Simulation summary

Calculations on the etch step (*Si)2(*SiF)Si• + CH2F2(g) → (*Si)2(*SiF)SiF + CH2F(g) (the dangling bond taking F from CH2F2) on F/Si(100)-(2×1) with F-Si-Si-F dimers (simulation cell of 1.18 nm²) with r²SCAN+rVV10 yield a change in outward dipole moment per cell from the initial surface to the transition state of 0.62 e Å, a Hirshfeld atomic charge q(Si) of the reacting atom at the TS of 0.09 e, a Hirshfeld atomic charge q(C) of the reacting atom at the TS of 0.16 e, a Hirshfeld atomic charge q(F) of the reacting atom at the TS of -0.10 e and a shift in the out-of-plane dipole per cell relative to the pre-step surface (positive toward vacuum, after reaction and loss of any volatile product) of -0.12 e Å. With r²SCAN+rVV10, we obtain for the etch step (*O)2Si(OH)2 + H2O(g) + NH3(g) → (*O)Si(OH)3 + *OH + NH3(g) (H2O breaking the Si-O back bond, with NH3 as the proton's relay; once the site has reacted with 1 H2O) on α-cristobalite SiO2(101) surface with 4.9 single silanols/nm² (simulation cell of 1.63 nm²) a shift in the out-of-plane dipole per cell relative to the pre-step surface (positive toward vacuum, after reaction and loss of any volatile product) of 0.47 e Å.